| crystal | system | theory | remark | result |
|---|---|---|---|---|
| Al substituting for Ni at the asymmetric 52.2° grain boundary (3 -4 0)/(2 -11 10) (Σ75) in CsCl-type NiAl | lowest arrangement found, 1.63 antisite atoms per nm² | LAK + Landauer transport | the same calculation in r2SCAN missed its lab check on pure metals' clean boundaries; a lower structure may exist; may not be converged | RA 0.765 fΩ m²; ⟨R⟩ for electrons impinging from the (3 -4 0) grain 43.8 %; ⟨R⟩ for electrons impinging from the (2 -11 10) grain 44.4 %; Landauer conductance per unit cross-sectional area 0.5758 ×10¹⁵ S/m² |
| 52.2°-misoriented bicrystal of CsCl-type IrAl with Ir replaced by Al at the asymmetric Σ75 (3 -4 0)/(2 -11 10) interface | 2.98 antisites per square nanometer, most stable of the structures examined | r2SCAN + Landauer transport | this method missed its lab check on pure metals' clean boundaries; a lower structure may exist; may not be converged | RA 9.63 fΩ m²; ⟨R⟩ for electrons impinging from the (3 -4 0) grain 74.7 %; ⟨R⟩ for electrons impinging from the (2 -11 10) grain 75.0 %; Landauer conductance per unit cross-sectional area 0.07772 ×10¹⁵ S/m² |
| the fcc Cu(111) / L12 Al3Zr(111) junction | listed from the bottom up, matched at 16:3 surface cells, strained by up to 0.5%, each crystal's close-packed rows turned from the last one's by 30° | r2SCAN + Landauer transport | this method missed its lab check on sharp joins of pure metals; an idealized interface | RA 1.38 fΩ m²; average probability that an electron coming from the lower Cu is reflected 63.6 %; mean electron reflection probability for incidence from the upper Al<sub>3</sub>Zr 47.8 %; Landauer conductance per unit cross-sectional area 0.4047 ×10¹⁵ S/m² |
| hcp Ru(0001) / 7.3 O atoms per nm² / CsCl-type NiAl(110) junction | bottom-up, matched 13:7 in-plane cells, ≤ 1.1% lattice strain, aligned close-packed directions | r2SCAN + Landauer transport | this method missed its lab check on sharp joins of pure metals; an idealized interface; a lower structure may exist | RA 1.86 fΩ m²; average probability that an electron coming from the lower Ru is reflected 77.6 %; mean electron reflection probability for incidence from the upper NiAl 63.2 %; Landauer conductance per unit cross-sectional area 0.3785 ×10¹⁵ S/m² |
| Σ3 (111)[1-10] symmetric tilt grain boundary (coherent twin) in fcc Al | - | PBEsol + Landauer transport | the same calculation in r2SCAN missed its lab check | RA 0.132 fΩ m²; R̄ 16.3 %; Landauer conductance per unit cross-sectional area 1.235 ×10¹⁵ S/m² |
| Σ43 (335)[1-10] symmetric tilt grain boundary in bcc W | - | LAK + Landauer transport | the same calculation in r2SCAN missed its lab check | RA 1.30 fΩ m²; R̄ 48.5 %; Landauer conductance per unit cross-sectional area 0.3747 ×10¹⁵ S/m² |
| Σ73 (981)[-111] symmetric tilt grain boundary in fcc Cu | - | r2SCAN + Landauer transport | this method missed its lab check; may include another fault beside the boundary; a lower structure may exist; may depend on the cell's size; the boundary changed form in its last relaxation | RA 0.0554 fΩ m²; R̄ 6.09 %; Landauer conductance per unit cross-sectional area 1.099 ×10¹⁵ S/m² |
| Σ11 (113)[1-10] symmetric tilt grain boundary in rock-salt TiC | - | r2SCAN + Landauer transport | this method missed its lab check on pure metals' clean boundaries | RA 19.3 fΩ m²; R̄ 86.2 %; Landauer conductance per unit cross-sectional area 0.04463 ×10¹⁵ S/m² |